DFT results

optB86b-vdW run on ordered Ta0.5Nb0.5W2.5Mo0.5 in No. 160 (remark: doubtful) finished: density of states within about 0.2 eV of the Fermi level = 0.387 states/eV per atom
r2SCAN+rVV10 run on IIr2La2 in No. 194 finished: density of states within about 0.2 eV of the Fermi level = 0.664 states/eV per atom
DFT (PBE) run on C4Nb2TaTi in No. 10, biaxial ε∥ = -1.2%, (100) plane finished: density of states within about 0.2 eV of the Fermi level = 0.343 states/eV per atom, energy relative to the unstrained cell = 6.217 meV/atom, mean in-plane stress, positive in tension = -7.323 GPa
DFT (PBE) run on C2Pb5Si3 in No. 8 finished: density of states within about 0.2 eV of the Fermi level = 0.373 states/eV per atom
GFN1-xTB (tight binding) run on C2Ge2PbSi3 in No. 8 finished: density of states within about 0.2 eV of the Fermi level = 0.168 states/eV per atom
DFT-LDA run on WP in P-6m2, at 10 GPa finished: density of states within about 0.2 eV of the Fermi level = 0.368 states/eV per atom, mean Fermi velocity = 7.009 10⁵ m/s
DFT (PBE) run on NbMoRu2 in P4/mmm, -0.75% biaxial strain in the (100) plane finished: density of states within about 0.2 eV of the Fermi level = 1.089 states/eV per atom
DFT-LDA run on alpha-Ti in P63/mmc, +0.75% uniaxial strain along [0001] finished: density of states within about 0.2 eV of the Fermi level = 1.066 states/eV per atom, mean Fermi velocity = 2.764 10⁵ m/s, energy relative to the unstrained cell = 0.442 meV/atom, uniaxial stress, positive in tension = 0.984 GPa
RPBE run on O4TiV in No. 65, under uniaxial strain of -3% in the [010] direction, other dimensions fixed finished: density of states within about 0.2 eV of the Fermi level = 0.543 states/eV per atom, spin polarisation near the Fermi level = 99.93 %, largest spin moment on one atom = 0.950 μB
PW91 run on L12 FePt3 (remark: not the ground state) finished: density of states within about 0.2 eV of the Fermi level = 1.004 states/eV per atom, mean Fermi velocity = 3.193 10⁵ m/s, spin polarisation near the Fermi level = -32.09 %, largest spin moment on one atom = 3.361 μB; vs experimental value: ordered moment 3.3 μB (Cu3Au type, for Fe, 0 K, saturation moment)
revPBE run on NiPt5Si3 in No. 38 finished: density of states within about 0.2 eV of the Fermi level = 0.218 states/eV per atom
r2SCAN meta-GGA run on Ni2Cu3 in C2/m (remark: doubtful: the average over energy may be far from the value at the Fermi level itself, and can even change the other way) finished: density of states within about 0.2 eV of the Fermi level = 0.753 states/eV per atom
DFT (PBEsol) run on A15 SiV3 in No. 223, pressure: 12 GPa finished: density of states within about 0.2 eV of the Fermi level = 1.470 states/eV per atom
DFT (PBEsol) run on FePSe3 in R-3 (remark: doubtful) finished: density of states within about 0.2 eV of the Fermi level = 0.598 states/eV per atom
WC run on NbSe2, two-dimensional crystal, under an in-plane biaxial strain of -1.2% finished: density of states within about 0.2 eV of the Fermi level = 0.865 states/eV per atom
DFT (PBE) run on N5Nb3Zr2 in No. 166 finished: density of states within about 0.2 eV of the Fermi level = 0.421 states/eV per atom
DFT (PBE) run on CrNi3Se4Tl2 in No. 115, -1% uniaxial deformation along [001] finished: density of states within about 0.2 eV of the Fermi level = 0.914 states/eV per atom, spin polarisation near the Fermi level = 38.84 %, largest spin moment on one atom = 2.808 μB
DFT (PBEsol) run on CrFeN2 in P-4m2, on the lattice of VFeN2 finished: density of states within about 0.2 eV of the Fermi level = 0.870 states/eV per atom, mean Fermi velocity = 2.328 10⁵ m/s, spin polarisation near the Fermi level = 11.66 %
r2SCAN meta-GGA run on ordered Zr0.5Ti0.5MoSi2 in No. 25 finished: density of states within about 0.2 eV of the Fermi level = 0.528 states/eV per atom
DFT (PBEsol) run on Ni4Cd3Si3 in Pm, +1.6% biaxial strain in the (100) plane finished: density of states within about 0.2 eV of the Fermi level = 0.289 states/eV per atom, mean in-plane stress, positive in tension = 3.708 GPa
DFT (PBE) run on ReW2 in No. 69, +2% biaxial (001) strain at constant perpendicular cell length finished: density of states within about 0.2 eV of the Fermi level = 0.790 states/eV per atom, mean Fermi velocity = 6.381 10⁵ m/s
DFT (PBEsol) run on HfTiCSi in Pmn21 finished: density of states within about 0.2 eV of the Fermi level = 0.344 states/eV per atom
DFT (PBE) run on AgGeTi in No. 139, in the unit cell of HfAgGe finished: density of states within about 0.2 eV of the Fermi level = 0.417 states/eV per atom
DFT (PBEsol) run on HfN3TiV in No. 156 finished: density of states within about 0.2 eV of the Fermi level = 0.479 states/eV per atom
DFT (PBEsol) run on Bi2IO4Pr in No. 123, pressure: 16 GPa finished: density of states within about 0.2 eV of the Fermi level = 1.062 states/eV per atom, spin polarisation near the Fermi level = 96.23 %, largest spin moment on one atom = 1.710 μB
DFT (PBE) run on PtIn2 in Fm-3m, -2% biaxial strain in the (001) plane finished: density of states within about 0.2 eV of the Fermi level = 0.393 states/eV per atom, mean Fermi velocity = 11.00 10⁵ m/s, energy relative to the unstrained cell = 6.213 meV/atom, mean in-plane stress, positive in tension = -2.231 GPa
LAK run on rock-salt NTa (remark: doubtful) finished: density of states within about 0.2 eV of the Fermi level = 0.371 states/eV per atom
DFT (PBEsol) run on HfSi4Ta3 in No. 47, pressure: 5 GPa finished: density of states within about 0.2 eV of the Fermi level = 0.396 states/eV per atom
r2SCAN meta-GGA run on S4SnV, two-dimensional crystal, in the unit cell of NbSnS4 finished: density of states within about 0.2 eV of the Fermi level = 0.239 states/eV per atom, spin polarisation near the Fermi level = 95.73 %, largest spin moment on one atom = 1.074 μB
DFT (PBEsol) run on CdSnP2 in R3m, +1.5% uniaxial strain along [0001], other dimensions held finished: density of states within about 0.2 eV of the Fermi level = 0.147 states/eV per atom, energy relative to the unstrained cell = 1.694 meV/atom, uniaxial stress, positive in tension = 1.530 GPa
PBE+D3(BJ) run on S2Se2VW in No. 156, biaxial ε∥ = -2%, (0001) plane finished: density of states within about 0.2 eV of the Fermi level = 0.257 states/eV per atom, spin polarisation near the Fermi level = -26.61 %, largest spin moment on one atom = 0.692 μB, energy relative to the unstrained cell = 11.20 meV/atom, mean in-plane stress, positive in tension = -4.954 GPa
MS2 run on AgAl in No. 6, biaxial ε∥ = +3%, (001) plane finished: density of states within about 0.2 eV of the Fermi level = 0.295 states/eV per atom